Simulation summary

We ran r2SCAN+U on SrNi₂(AsO₄)₂ [R3̄, no. 148] and found that its net magnetic moment is 0.00 μB per atom.
When Mg₂SCl₂ [P3̄m1, no. 164] is calculated with r2SCAN+rVV10, the net magnetic moment is 0.00 μB per atom.
We ran r2SCANh on Ba8Sr8Ti15GeO48 [I4mm] and found that its net magnetic moment is 0.00 μB per atom.
When Cu₃₂Cd₁₅ZnO₆₄ [I4̄, no. 82] is calculated with r2SCAN+U, the net magnetic moment is 0.00 μB per atom.
We ran r2SCAN+rVV10 on Ag₁₆In₁₅NbTe₂₄Se₈ [P1, no. 1] (remark: the magnetic order is undecided) and found that its net magnetic moment is 0.03 μB per atom.
We ran r²SCAN on Tl2NpF6 [Cmcm] and found that its net magnetic moment is 0.00 μB per atom.
When Ge₄SeS₃ [P1̄, no. 2] is calculated with r2SCAN+rVV10, the net magnetic moment is 0.00 μB per atom.
We ran r²SCAN on Ta₃Ni₂ [I4/mmm, no. 139] and found that its net magnetic moment is 0.00 μB per atom.
When YZn₃Ga [I4mm, no. 107] is calculated with r2SCAN+rVV10, the net magnetic moment is 0.00 μB per atom.
When YMn6Ge6 [P6/mmm] is calculated with r²SCAN, the net magnetic moment is 0.00 μB per atom.
When GeTe2 [P-3m1] is calculated with vdW-DF3-opt2, the net magnetic moment is 0.00 μB per atom.
We ran r2SCAN+rVV10 on BaZnIn [Pnma, no. 62] and found that its net magnetic moment is 0.00 μB per atom.